PW91 run on tuite (Ca3P2O8), Si_P, dopant: Si, 12.5% finished: net spin moment of the cell = 0.980 μB, largest spin moment on one atom = 0.220 μB
DFT (LDA) run on ordered ScGa0.5Al0.5O3 in R3, No. 146, neutral Al_i, 40 atoms/cell finished: net spin moment of the cell = 0.932 μB, largest spin moment on one atom = 0.200 μB
DFT-PBEsol run on Li2SnWO6 in R3, neutral W vacancy, 40-atom cell (remark: doubtful) finished: net spin moment of the cell = 6.001 μB
DFT-PBE run on zinc-blende aluminium arsenide, neutral V_As, 32 atoms/cell (remark: doubtful) finished: net spin moment of the cell = 0.335 μB, largest spin moment on one atom = 0.016 μB
TASK run on zinc-blende gallium monophosphide, neutral V_Ga, 32 atoms/cell (remark: doubtful: the moment doesn't fit the electron count, so bands are partly filled on this k-mesh) finished: net spin moment of the cell = 1.889 μB, largest spin moment on one atom = 0.171 μB
MS2 run on caesium aluminate in Fd-3m, No. 227, Sn_Al, 1/8 substitution finished: net spin moment of the cell = 1 μB, largest spin moment on one atom = 0.239 μB
DFT-PBE run on c-diindium trioxide, Cd_In (site 2 of 2), 1/16 substitution finished: net spin moment of the cell = 0.998 μB, largest spin moment on one atom = 0.091 μB
DFT-PBE run on ordered In0.6Al0.4P0.2As0.8 in Cm, No. 8, Sn_As (site 1 of 4), 1/12 substitution (remark: doubtful: the moment doesn't fit the electron count, so bands are partly filled on this k-mesh) finished: net spin moment of the cell = 0.556 μB, largest spin moment on one atom = 0.085 μB
AM05 run on GaAl3O6 in R3, Sn substituting for Ga, 1 in 4 finished: net spin moment of the cell = 0.926 μB, largest spin moment on one atom = 0.338 μB
rev-vdW-DF2 run on GeBi4Te7 in P-3m1, No. 164, neutral V_Bi (site 2 of 2), 36 atoms/cell (remark: doubtful: the moment doesn't fit the electron count, so bands are partly filled on this k-mesh) finished: net spin moment of the cell = 1.378 μB, largest spin moment on one atom = 0.169 μB
DFT-PBEsol run on HfZrGeTiO8 in I-4, No. 82, Nb_Hf, 1/4 substitution finished: net spin moment of the cell = 1 μB
DFT (LDA) run on Na2TaNbO6 in R-3, neutral Na-on-Ta antisite, 40-atom cell finished: net spin moment of the cell = 4 μB, largest spin moment on one atom = 0.387 μB
DFT-PBE run on PbSiC2 in P3m1, No. 156, Ga_Pb (site 2 of 4), dopant: Ga, 8.33% (remark: doubtful) finished: net spin moment of the cell = 0.242 μB, largest spin moment on one atom = 0.029 μB
DFT-PBEsol run on wurtzite AlN in P63mc, neutral N vacancy, 48-atom cell finished: net spin moment of the cell = 1 μB, largest spin moment on one atom = 0.042 μB
RPBE run on ordered In0.2Ga0.2Al0.6As in R3m, No. 160, Zn_In, 1/4 substitution (remark: doubtful) finished: net spin moment of the cell = 0.379 μB, largest spin moment on one atom = 0.032 μB
DFT-PBE run on wurtzite aluminum monophosphide, neutral V_Al, 48 atoms/cell (remark: doubtful) finished: net spin moment of the cell = 2.925 μB
DFT-r2SCAN run on cubic perovskite rubidium magnesium trifluoride, Sr_Rb, dopant: Sr, 12.5% (remark: doubtful) finished: net spin moment of the cell = 0.226 μB, largest spin moment on one atom = 0.003 μB
DFT (LDA) run on ordered Ge0.5Si2.5N4 in I-4, No. 82, Ga_Si (site 2 of 2), 1/10 substitution (remark: doubtful) finished: net spin moment of the cell = 0.451 μB, largest spin moment on one atom = 0.030 μB
DFT (LDA) run on CaFCl in P4/nmm, No. 129, O_F, doped with 25% oxygen and biaxially strained by +0.75% in the (001) plane finished: net spin moment of the cell = 1 μB, largest spin moment on one atom = 0.480 μB
DFT-PBEsol run on Hf2N2S in Immm, No. 71, neutral N_i, 25 atoms/cell finished: net spin moment of the cell = 1 μB, largest spin moment on one atom = 0.264 μB
rSCAN run on Mg2Hg2SeTe3 in Pmm2, Sb substituting for Te (site 2 of 2), 16.7% Sb (remark: doubtful: the moment doesn't fit the electron count, so bands are partly filled on this k-mesh) finished: net spin moment of the cell = 0.715 μB, largest spin moment on one atom = 0.143 μB
DFT-PBE run on Zr6Ba2BCl17 in I4/m, No. 87, S_Cl (site 4 of 4), 1/17 substitution (remark: doubtful) finished: net spin moment of the cell = 1 μB, largest spin moment on one atom = 0.155 μB
DFT-HSE06 run on ordered Hg0.5Zn0.5Se0.5Te0.5 in R3m, No. 160, Bi_Te, 1/7 substitution (remark: doubtful) finished: net spin moment of the cell = 2.992 μB
DFT-PBEsol run on PbSi2N4 in I-42d, Al substituting for Pb, 1 in 4 (remark: doubtful) finished: net spin moment of the cell = 0.912 μB